{"compound": "adsorbate-free Pt(111)", "system": "one impact of a neutral 4 eV Xe atom, incidence angle 45° from the surface normal, impact parameters 0.97 and 1.34 Å to two top-layer Pt atoms, slab at 0 K, depth measured from the topmost host atom, positive inward", "method": "r2SCAN molecular dynamics", "remark": "one trajectory, not a mean", "gain in potential energy (at 430.8 fs) [eV]": 0.63}
{"compound": "O interstitial in 3:2:1 (In:Ga:Zn) amorphous In-Ga-Zn oxide", "system": "at a site where it rests at charge 0 as a peroxide ion, with O bonded to Ga at 1.91 Å, In at 2.16 Å, and O bonded to Zn at 1.98 Å, Ga at 2.01 Å, Fermi level at the conduction band minimum, against ½O2", "method": "HSE06 (relaxed in HSE06)", "remark": "a learned potential made the glass; not checked against measurements, and a related check on crystals missed; one site in one model", "formation energy (charge 0) [eV]": 0.81, "formation energy (charge -1) [eV]": 0.41, "formation energy (charge -2) [eV]": -1.01}
{"compound": "gaseous BeF2⁺", "system": "doublet, cation of: beryllium difluoride", "method": "ωB97X-D3(BJ)", "harmonic wavenumber (mode 1 of 3 in ascending order) [cm-1]": 237, "harmonic wavenumber (mode 2 of 3 in ascending order) [cm-1]": 801, "harmonic wavenumber (mode 3 of 3 in ascending order) [cm-1]": 1040}
{"compound": "hydrogenated amorphous silicon carbonitride (a-SiCN:H, 21 at.% H, Si46N32C26H28 cell)", "system": "reaction Si-N + HF → Si-F + H-N of one molecule with one Si-N bond, one representative 1.79 Å bond, attacked Si coordinated by 3 N and 1 C, leaving N by 3 Si at 116° and 120° to that bond", "method": "r2SCAN+rVV10", "remark": "not checked against measurements; the glass is a bond-switching model; this glass's gap and easiest reactions may be those of defects", "energy of the molecule beside the bond before it reacts (relative to the free gas and the empty glass) [eV]": -0.75}
{"compound": "InGaZnO4", "space_group": "No. 10", "system": "substitutional Pt on the Ga site (Pt_Ga), Ga and Zn ordered in rows, charge +2, spin 1/2, about C1 symmetry, nucleus: Ga with 5 O at 1.85 to 2.17 Å, 3.45 Å from the atom with the most spin", "method": "r2SCAN on HSE06 geometries", "quadrupole coupling eQVzz/h of ⁶⁹Ga [MHz]": 20.1, "net spin on the atom (in its Voronoi cell) [electrons]": 0.010}
{"compound": "molecular N2 trapped interstitially in an amorphous In/Ga/Zn oxide, In:Ga:Zn = 2:1:2", "system": "site: beside a void, form at q = 0: N2 molecule, metal bonds: none on either N, EC − EF = 0 eV, reference: N2(g)", "method": "HSE06 (relaxed in HSE06)", "remark": "a learned potential made the glass; not checked against measurements; without dispersion; one site in one model", "formation energy (charge 0) [eV]": 1.21}
{"compound": "P + Kr system (two neutral atoms in free space)", "system": "lowest electronic state found, head-on collision, vs. center-of-mass energy", "method": "scalar-relativistic MP2", "remark": "not checked against measurements", "distance of closest approach (at 1000 eV) [Å]": 0.518, "distance of closest approach (at 3000 eV) [Å]": 0.3397}
{"compound": "amorphous InZnO_x (In/Zn = 1/3)", "system": "H atom (neighbours Zn at 1.68 Å (which has 4 O), Zn at 2.00 Å (5 O), Zn at 2.24 Å (4 O); nearest O at 2.14 and 2.21 Å) with the most spin in its sphere at interstitial H (charge 0; as H on metal; nearest metals Zn at 1.7 Å, Zn at 2.0 Å, Zn at 2.2 Å, Zn at 2.7 Å and Zn at 2.8 Å)", "method": "HSE06 on r2SCAN geometries", "remark": "a learned potential made the glass; the structure isn't a minimum in HSE06; this form is never the stable one in HSE06", "net s spin on the atom (in its PAW sphere) [electrons]": 0.236}
{"compound": "amorphous GaZnO_x (Ga/Zn = 1/2)", "system": "O atom (bonded to 2 Ga and 2 Zn; 3.59 Å from the defect) at interstitial H (charge +1; as a hydroxyl; nearest metals Ga at 2.4 Å, Zn at 2.5 Å, Zn at 2.5 Å, Zn at 2.6 Å and Zn at 2.8 Å)", "method": "r²SCAN", "remark": "not checked against measurements; a learned potential made the glass; includes a lasting rearrangement of the glass; without the cell's charged background, about 0.2 eV higher per unit of positive charge; with the core hole its sign may differ", "initial-state O 1s binding-energy shift (relative to its element's mean in the defect-free film) [eV]": 0.24, "initial-state O 1s binding-energy shift (relative to the same atom without the defect) [eV]": 0.24}
{"compound": "ZnO (space group P63mc) with 2.08% Ge occupancy of the Zn sites (8.8×10²⁰ Ge atoms per cm³)", "system": "neutral dopants in a periodic supercell, undoped r2SCAN lattice parameters, without SOC", "method": "LAK on r2SCAN geometries", "remark": "the same calculation in HSE06 missed its lab check; the Fermi level is uncertain", "Fermi level above the valence band edge [eV]": 2.778, "rise of the absorption edge [eV]": 1.494}
{"compound": "bare GaN(10-10)", "system": "etch step *Ga + *NH2 + HF(g) → *Ga-F + NH3(g) (HF turning NH2 into NH3; once the site has reacted with 2 HF), 0.99 nm² cell", "method": "r2SCAN+rVV10", "length of the new Ga-F bond in the product [Å]": 1.77}
{"compound": "otherwise hydrogen-covered, 2×1-reconstructed (001) surface of silicon", "system": "reaction GeH3C4H9(g) → GeH2C4H9* + H* (dissociative adsorption) at the two atoms of one dimer (bare Si and bare Si), cell area 2.36 nm²", "method": "r2SCAN+rVV10", "change in the cell's outward dipole (at the transition state, from the surface before the step) [e Å]": 0.51, "Hirshfeld charge of the reacting Ge atom (at the transition state) [e]": 0.34, "Hirshfeld charge of the reacting H atom (at the transition state) [e]": -0.06, "change in the cell's outward dipole (with the products adsorbed, from the surface before the step) [e Å]": 0.19}
{"compound": "wurtzite Al0.67Sc0.33N doped with 16.7% B on the cation sites", "system": "(0001) growth plane, -1% biaxial strain, one quasi-random Al24Sc16B8N48 simulation cell, free of domain walls", "method": "LDA", "remark": "not checked against measurements", "piezoelectric constant e33 [C/m²]": 2.51, "piezoelectric constant e31 [C/m²]": -0.68, "piezoelectric constant e15 [C/m²]": -0.23, "piezoelectric constant e31,f of a clamped film [C/m²]": -2.26}
{"compound": "He + Hg system (two neutral atoms in free space)", "system": "most stable electronic state found within the spin-unrestricted approach", "method": "scalar-relativistic r2SCAN", "expectation value of S² (0.8 Å apart)": 0.00, "expectation value of S² (0.9 Å apart)": 0.00, "expectation value of S² (1 Å apart)": 0.00, "expectation value of S² (1.1 Å apart)": 0.00, "expectation value of S² (1.2 Å apart)": 0.00, "expectation value of S² (1.3 Å apart)": 0.00}
{"compound": "tetragonal polymorph of Hf0.5Zr0.5O2 (P42/nmc) with cerium replacing 12.5% of the host cations", "system": "coherent with the (111) plane of the polar phase at +2% biaxial strain, in its own most stable orientation, one SQS supercell (Hf14Zr14Ce4O64)", "method": "r2SCAN+rVV10", "remark": "the tetragonal cell is distorted, and is tetragonal only on average", "effective coordination number of Ce": 7.3, "mean bond length of Ce [Å]": 2.300, "effective coordination number of Hf": 6.3, "mean bond length of Hf [Å]": 2.125, "effective coordination number of Zr": 6.6, "mean bond length of Zr [Å]": 2.158}
{"compound": "diamond (C)", "system": "substitutional Ge impurity (Ge_C), neutral charge state", "method": "PBEsol (partly with r2SCAN force constants) + T-matrix and Boltzmann transport", "remark": "the same calculation in r2SCAN missed its lab check; rough, as it's largely extrapolated to long waves", "lattice thermal conductivity at 300 K (1e21 defects/cm³) [W/(m K)]": 170}
{"compound": "SiH4* → SiH3* + H* on Si-terminated C54-TiSi2(111) with preadsorbed CH3CH(CH3)O at 4.4 nm⁻²", "system": "supercell area of 1.36 nm²", "method": "optB88-vdW//rev-vdW-DF2", "remark": "not checked against measurements; the surface itself rearranges; the layer rearranges into a lower form than its reference; an adsorbed state may be short-lived; it may split as it lands; the layer has a lower arrangement that the search missed; the search may have missed a lower arrangement of the layer", "reaction energy (each species adsorbed separately) [eV]": 0.19}
{"compound": "m-ZrO2", "system": "substitutional C on the O site (C_O), charge +1, spin 1/2, on the O site with 3 Zr at a mean 2.09 Å, about C1 symmetry, nucleus: Zr with 7 O at 2.04 to 2.31 Å, 3.22 Å from the atom with the most spin", "method": "DD-PBE0 on HSE06 geometries", "remark": "this charge is never the stable one; the isotropic part lacks core polarization", "axial ⁹¹Zr hyperfine coupling b (A∥ = a + 2b) [MHz]": -1.69}
{"compound": "bare RuAl(110)", "system": "Cl atom (bonded to Al, and to Ru of the surface; one of 2 alike) of intact adsorbed AlMeCl2, coverage 1.00 per nm²", "method": "RPBE ΔSCF on r2SCAN+rVV10 geometries", "remark": "not checked against measurements; at best metastable, as a reacted form is lower", "core-level Cl 2p3/2 binding-energy shift (relative to Cl bonded to Al in gaseous AlMeCl2, after adding the adsorbate-free surface's work function) [eV]": -2.44}
{"compound": "atomic Cl adsorbed on α-cristobalite SiO2(101) with 4.9 Si-H per nm²", "system": "coverage 0.61 per nm², reacted: on 1 Si, H came loose from the slab, and in the surface 1 Si-H bond opened", "method": "ωB97M-V//r2SCAN+rVV10", "remark": "not checked against measurements; other products may be lower", "reactive adsorption energy from the gas (negative if exothermic) [eV]": -0.77}
{"compound": "near-interface Si dangling-bond defect (two Ge neighbors, one O neighbor) in HfO2/SiO2/strained Si0.75Ge0.25(001) (lattice-matched in plane to Si)", "system": "0.4 Å into the Si0.75Ge0.25 from interface 4, the lower (001) face of Si0.75Ge0.25 against SiO2, total charge 0, reaction: Si• + H2O → Si-OH + H", "method": "RPBE", "remark": "one path at one site in one model; the released atom ends up bonded, not free; not checked against measurements", "forward barrier [eV]": 1.69}
{"compound": "Mo–ligand bond scission on Mo(110) (Mo((CH3)3CN)2* → Mo((CH3)3CN)* + (CH3)3CN*)", "method": "harmonic transition-state theory on RPBE//rev-vdW-DF2", "remark": "a ligand is bound by another atom than usual; the saddle is mainly another motion than the bond's breaking", "log10 of the forward rate constant in s⁻¹ (200 °C)": 10.0, "log10 of the forward rate constant in s⁻¹ (300 °C)": 10.6, "log10 of the forward rate constant in s⁻¹ (400 °C)": 11.0}
{"compound": "aqueous cleavage of the Ge-H bond of GeH(GeH3)2-H (a cluster model of germanium) by HF with HCl", "system": "adduct-free direct pathway, 1 M etchant as a preformed complex, 3 added explicit waters", "method": "LC-ωPBE-D3(BJ)/SMD//B3LYP-D4", "remark": "this method missed its lab check; ωB97M-V's barriers for Ge and SiGe are far above those from measured etch rates", "Gibbs energy barrier at 25 °C (largest rise from the reactants or any minimum reached first) [kJ/mol]": 126.5, "log10 of the Eyring rate per bond in s⁻¹ (25 °C, 1 mol/L of preassociated etchant)": -9.4}
{"compound": "monoclinic HfO2", "space_group": "P21/c", "system": "Ba on Hf's site, net spin 1 μB at charge -1 and 0 μB at charge -2", "method": "HSE", "remark": "one charge is never the lowest (negative U); such energies were too low in their lab check", "vertical emission energy if radiative (electron capture at charge -1) [eV]": 2.56, "vertical photoionization energy (electron release from charge -2) [eV]": 5.37}